First-principles data

layered hexagonal AlN co-doped with 8.33 cat% Ca and 8.33 cat% Hf, held flat, lattice-matched in plane to wurtzite (0001), biaxially strained by +3%, one SQS supercell (Al₄₀Ca₄Hf₄N₄₈); HSE06 on r2SCAN+rVV10 geometries (remark: not checked against measurements); highest occupied level with respect to that of the wurtzite film, using the anions for alignment: 0.73 eV; conduction-band edge referenced to that of the wurtzite film, with anion-site alignment: -0.01 eV
beta-Si3N4 (space group P63/m), Al on Si's site next to C on Si's site, net spin 1 μB at charge -2 and 0 μB at charge -3; r²SCAN (remark: the pair isn't bound at some charges); mass-weighted displacement ΔQ between charge states -2 and -3: 2.43 amu^½ Å; ΔR_max between charge states -2 and -3: 0.42 angstrom
α-quartz SiO2(0001) with 9.7 geminal silanols per nm², after 9.7 exchanges per nm² of OH for F, one impact of a neutral 50 eV Ar atom, incident along the normal, on a line that passes 1.19 Å from F 1.3 Å above the top and 1.39 Å from Si at the top, slab at 0 K; RPBE on r2SCAN geometries (remark: not checked against measurements; one trajectory, not a mean); permanent energy change of the relaxed substrate and any sputtered or scattered species at rest, referenced to the unbombarded substrate and free projectile: 3.75 eV
wurtzite AlN, technetium dopant on an aluminum site, charge +1, spin 1/2, about Cs symmetry, nucleus: N with 1 Tc at 1.90 Å and 3 Al at 1.92 to 1.95 Å, 1.9 Å from the atom with the most spin; DD-PBE0 on HSE06 geometries; isotropic part of the nitrogen-14 hyperfine tensor: -1.14 MHz; dipolar hyperfine coupling T of ¹⁴N (A∥ = A_iso + 2T): 4.02 MHz; ¹⁴N nuclear quadrupole coupling constant: 0.70 MHz; local spin population from Voronoi analysis: 0.070 electrons
gas-phase protolysis MoHCp(CO)3 + HI → MoHI(CO)3 + CpH; ωB97X-D3(BJ); entropy of activation at 298 K with respect to the free reactants (singlet channel, 1 bar standard state): -148.4 J/(mol K); ZPE correction to the singlet barrier height measured from the isolated reactants: 8.6 kJ mol⁻¹
alpha-Al2O3 (space group R-3c), Zr on Al's site next to Zr on Al's site, charge -1, spin 1/2, about Ci symmetry, nucleus: O with 3 Al at 1.82 to 2.11 Å and 1 Zr at 2.15 Å, 2.15 Å from the atom with the most spin, mean of 2 alike; PBEsol on HSE06 geometries; isotropic ¹⁷O hyperfine constant A_iso: -1.21 MHz; anisotropic ¹⁷O hyperfine coupling constant b (A∥ = a + 2b): -3.90 MHz; ¹⁷O quadrupole coupling constant: 2.67 MHz; local spin population from Voronoi analysis: 0.045 electrons
PtAl₂ (space group Fm3̄m), fluorite-type, (001)[110] shear at a fixed pressure of 4 GPa, other stresses relaxed, stresses and strains counted from the 4 GPa hydrostatic state; r²SCAN (remark: past the first instability in r2SCAN); ΔV/V0 at shear strain γ = 10.5%: -0.2 %; ΔV/V0 at shear strain γ = 14%: -0.4 %; ΔV/V0 at shear strain γ = 17.5%: -0.7 %; ΔV/V0 at shear strain γ = 21%: -1.2 %; ΔV/V0 at shear strain γ = 24.5%: -1.7 %; ΔV/V0 at shear strain γ = 28%: -2.5 %
Nb₂N (space group P3̄1m), potassium diffusion via vacancies, substitutional on the Nb site, paired with a Nb vacancy, chemical potentials limited by the elemental phases or spontaneous vacancy formation, competing compounds neglected; RPBE on r2SCAN geometries (remark: the same calculation in r2SCAN missed its lab check; diffusion in real samples may be far faster); Q with thermal equilibrium vacancies (Nb-rich limit): 5.45 eV; Q with thermal equilibrium vacancies (N-rich limit): 4.23 eV
amorphous oxide with a metal composition of In:Ga:Zn = 2:3:1, Ga atom (neighbours O at 1.82, 1.86 and 1.87 Å; nearest metal Zn at 2.97 Å; 1.9 Å from the defect) with the most spin in its sphere at an O vacancy holding one H (charge 0; as H on metal; the missing O was bonded to 1 In, 2 Ga and 1 Zn; nearest metals Ga at 1.9 Å, Zn at 2.1 Å, Ga at 2.5 Å, In at 2.7 Å and Ga at 3.3 Å); HSE06 on r2SCAN geometries (remark: not checked against measurements; a learned potential made the glass; it may ionize in a larger cell; this method's Ga and In couplings were 30 to 70% too small in two measured radicals; the isotropic part lacks core polarization; this form is never the stable one in HSE06); isotropic hyperfine coupling a_iso of gallium-69: 1600 MHz; smallest-magnitude principal value of the ⁶⁹Ga hyperfine tensor: 1548 MHz; principal ⁶⁹Ga hyperfine coupling constant of intermediate magnitude: 1552 MHz; ⁶⁹Ga hyperfine coupling Azz (largest-magnitude principal value): 1698 MHz
ordered Ga₀.₂₅Al₀.₇₅P (space group P4̄3m), beryllium dopant on a gallium site, ordered phase of the alloy, optimal growth conditions for incorporation, chemical potentials of -0.23 eV (Be) and -0.56 eV (Ga) relative to their elemental references; r2SCAN with HSE06 band edges + a hydrogenic model with r2SCAN's band mass (remark: not checked against measurements); E_f(q = 0, EF = E_VBM): 1.35 eV
free-standing (001) slab of tetragonal (P42/nmc) ZrO₂ with 6 cation layers, indices for (a, b, c) = (3.6, 3.6, 5.2) Å, 1 NH₃(ads) per 26 Å² on each side; r2SCAN+rVV10 (remark: not checked against measurements; the film left that phase as it relaxed, and what it became depends on the search; sensitive to the arrangement of H; the k-mesh can miss a band edge); ionisation energy (mean of both faces): 5.39 eV; mean of the top- and bottom-surface EAs: 0.87 eV; theoretical bandgap (counting any surface states): 4.52 eV
Ru (space group Fm3̄m), (111)[112̄] shear with a fixed superimposed hydrostatic pressure of 8 GPa, other stresses relaxed to their hydrostatic values, stress and strain in excess of the hydrostatic preload; r²SCAN; ρv² of the slowest elastic wave under 7% shear strain: 139.2 GPa
ordered Mg₀.₁₂₅Zn₀.₈₇₅Se (space group F4̄3m), tungsten dopant on a zinc site, chemically ordered alloy, 4b site, 4 Se neighbors, mean bond length 2.47 Å; DD-RSH-CAM; emission linewidth at 300 K for electron capture by the +2 charge state: 0.35 eV
(001)Si/SiO₂ structure (model no. 3), O atom (bonded to 2 Si at 1.61 to 1.62 Å with an angle of 155°; 4.2 Å from the defect's centre; 0.3 Å into the amorphous SiO2 from the interface) at a Si vacancy with added 4 H (charge 0; 3.4 Å into the Si from the interface) in a stack; r2SCAN ΔSCF on HSE06 geometries (remark: atoms' shifts narrowly missed their lab check; one small model of the interface); O 1s BE shift (reference: mean peak position inside the amorphous SiO₂, defect absent): -0.96 eV
Ge–H bond cleavage in the germanium cluster model GeH(GeH₃)₂-H by NH₂O⁻ in aqueous solution, 3 additional explicit H₂O, etchant at 1 mol L⁻¹, associative reaction path; r2SCAN-D4/SMD//B3LYP-D4 (remark: this method missed its lab check); ΔG of the reactant complex vs. separated reactants (25 °C): 22.3 kJ mol⁻¹; free energy of the adduct intermediate relative to the isolated reactants at 25 °C: 66.7 kJ mol⁻¹; free-energy change at 25 °C on going from the separated reactants to the second transition state (in which Ge–H breaks and 2 H transfers occur): 108.0 kJ mol⁻¹; relative Gibbs energy of the post-reaction complex (25 °C, separated reactants as zero): 25.1 kJ mol⁻¹
hafnon (HfSiO₄), silicon–vacancy defect pair (Si(Hf)–V(O)), defect charge of 0; r²SCAN (remark: such values missed their lab check, which had only other elements; the frozen core may make Hf's shifts 10 to 20% too large); Hf 4f initial-state CLS (binding-energy scale, perfect-crystal reference) of one atom at a distance of 2.8 Å from the defect centre: -0.05 eV